Q: What does PET-MAD-S 1.6 (machine-learned potential) give for tetragonal Ti2Rh [I4/mmm] (-3% strain along [001], no Poisson relaxation)?
A: The minimum optical phonon frequency ω_min at the Γ point (imaginary modes negative) is 197.9 1/cm.

Task: estimate the HISS result for orthorhombic RuB2 (+0.75% [001]/[100] shear strain).
Answer: minimum optical phonon frequency ω_min at the Γ point (imaginary modes negative) 166.9 1/cm

Task: estimate the PET-OMat-S (machine-learned potential) result for tetragonal TaCu2Zn3 [P4/mmm].
Answer: minimum optical phonon frequency ω_min at the Γ point (imaginary modes negative) 85.89 1/cm

Q: What does r2SCAN meta-GGA give for rhombohedral LiCo2IO6 [R3]?
A: The minimum optical phonon frequency ω_min at the Γ point (imaginary modes negative) is 196.4 1/cm.

Q: What does r2SCAN meta-GGA give for orthorhombic Y2ScInN4 [Cmmm] ((001)-plane biaxial strain: +2.4%)?
A: The minimum optical phonon frequency ω_min at the Γ point (imaginary modes negative) is -54.52 1/cm.

Task: estimate the HSE06 hybrid DFT result for C11b Ti2Pd ((110)-plane biaxial strain: -0.75%).
Answer: minimum optical phonon frequency ω_min at the Γ point (imaginary modes negative) 150.9 1/cm

Task: estimate the HSE06 hybrid DFT result for monoclinic Hg6S5Se [C2/m].
Answer: minimum optical phonon frequency ω_min at the Γ point (imaginary modes negative) -205.9 1/cm

Q: What does PET-OMat-S (machine-learned potential) give for monoclinic TaNbPt2Au8 [C2/m]?
A: The minimum optical phonon frequency ω_min at the Γ point (imaginary modes negative) is 20.29 1/cm.

Q: What does r2SCAN meta-GGA give for trigonal SrCaCd2Sn2 [P3m1]?
A: The minimum optical phonon frequency ω_min at the Γ point (imaginary modes negative) is 70.51 1/cm.

Task: estimate the PET-OMat-S (machine-learned potential) result for tetragonal YPtAuAg [I-4m2] (+0.5% strain applied along the [001] axis).
Answer: minimum optical phonon frequency ω_min at the Γ point (imaginary modes negative) 85.96 1/cm

Task: estimate the PET-OMat-S (machine-learned potential) result for monoclinic Pd5Sn [C2/m] ((010)-plane biaxial strain: +1.5%).
Answer: minimum optical phonon frequency ω_min at the Γ point (imaginary modes negative) 95.83 1/cm

Q: What does DFT (PBEsol) give for orthorhombic Al4HfTiO10 [Amm2]?
A: The minimum optical phonon frequency ω_min at the Γ point (imaginary modes negative) is 125.8 1/cm.